Computed values

- RbTi2OSe2 (space group P4/mmm, no. 123): DFT (r2SCAN) cell volume per atom 21.4 Å3/atom
- SrPt4Ge12 (space group Im-3, no. 204): DFT (r2SCAN) EFG Vzz (Sr) 0.00 ×10²¹ V/m², EFG Vzz (Ge) 5.23 ×10²¹ V/m², Ge quadrupolar asymmetry parameter ηQ 0.08, unsigned quadrupole coupling constant (QCC) of Ge 24.8 MHz, highest pure quadrupole resonance frequency of germanium 4.13 MHz
- Sr2C3 (space group Fdd2, no. 43): DFT (r2SCAN) energy separation ΔE to the next valence band 0.00 eV
- YSc2ZrAs4 (space group P2/m): DFT (r2SCAN) unscreened free-carrier plasma energy ħω_p 3.91 eV, lowest of the three principal unscreened plasma energies 3.85 eV, energy of the lowest plasmon mode 17.26 eV, total solar absorptance of an opaque surface 59 %, light transmittance τv of a 10 nm layer 33 %, spectral width of the hyperbolic regime 0.00 eV
- Rb2Ca2NpO6 (space group C2/m, no. 12): DFT (r2SCAN) μ0M 0.058 T
- D019 Co3Pt (space group P63/mmc, no. 194): DFT (r2SCAN) (ρλ)_max (worst transport axis) 13.1 ×10⁻¹⁶ Ω m², charge-current spin polarization Pj 78 %
- Cd2Sn2SbP3 (space group C2): r2SCAN+rVV10 compression modulus 60 GPa
- Pd3Pb2Te2 (space group Pmmn, no. 59): hybrid DFT (HSE06) calculated electronic band gap 0.00 eV
- NaLi2SbCl6 (space group R3, no. 146): DFT (r2SCAN) energy separation ΔE to the next valence band 0.98 eV
- Tl2MnUCl8 (space group P2/m, no. 10): r2SCAN+U+rVV10 shifted to the HSE06 gap n (λ = 589 nm, E at 34° to a) 1.82, index of refraction along b at a wavelength of 589 nm 1.89, principal refractive index at 589 nm (axis inclined 34° to c) 1.95
- Ga3Al (space group I4/mmm): DFT (r2SCAN) nearest-neighbour Ga–Al distance 2.81 Å, nearest-neighbour spacing d(Ga–Ga) 2.81 Å
- Y6AlSe4 (space group Cmcm): r2SCAN+rVV10 enthalpy of formation -1.59 eV/atom